Simulation summary

Bi5Si3 [Pm-3m] by revPBE (remark: doubtful) → D(E) averaged from about 0.4 eV below to about 0.4 eV above E<sub>F</sub> 0.499 states/eV per atom
cubic BeCuIrLi [F-43m, No. 216], neutral point defect Be<sub>Ir</sub>, simulation box of 32 atoms by DFT (r2SCAN) → D(E) averaged from about 0.4 eV below to about 0.4 eV above E<sub>F</sub> 0.240 states/eV per atom
rhombohedral AgCu<sub>3</sub>Pt [R3m, No. 160] by DFT (PBE) → D(E) averaged from about 0.4 eV below to about 0.4 eV above E<sub>F</sub> 0.361 states/eV per atom
orthorhombic As<sub>2</sub>AuBa<sub>2</sub>Pt [Amm2, No. 38] by DFT (PBEsol) (remark: doubtful) → D(E) averaged from about 0.4 eV below to about 0.4 eV above E<sub>F</sub> 0.340 states/eV per atom
trigonal AlIn<sub>2</sub>P<sub>3</sub> [P-3m1, No. 164] by vdW-DF-C09 → D(E) averaged from about 0.4 eV below to about 0.4 eV above E<sub>F</sub> 0.410 states/eV per atom
ZnSiSb2 [P3m1], Ga substituting for Si, 25% Ga by DFT (PBE) → D(E) averaged from about 0.4 eV below to about 0.4 eV above E<sub>F</sub> 0.222 states/eV per atom
monoclinic CSi<sub>5</sub> [C2/m, No. 12], point defect B<sub>Si</sub> (site 1 of 3), 10% B doping by DFT (PBE) → D(E) averaged from about 0.4 eV below to about 0.4 eV above E<sub>F</sub> 0.142 states/eV per atom
TiMoS4 [P-6m2] by GFN1-xTB (tight binding) (remark: doubtful: it relaxed to a cell whose proportions differ from the given one's by over 8%) → D(E) averaged from about 0.4 eV below to about 0.4 eV above E<sub>F</sub> 0.377 states/eV per atom, Voigt–Reuss–Hill shear modulus 18.26 GPa, polycrystalline Young's modulus (Hill) 49.28 GPa, C<sub>11</sub> 138.7 GPa, C<sub>12</sub> 49.47 GPa, C<sub>13</sub> 15.44 GPa